NiSe4 (space group P21) | r2SCAN+rVV10 | maximum local magnetic moment: 1.13 μB | magnetisation μ_0M: 0.00 T | abs(P(E_F)): 41 %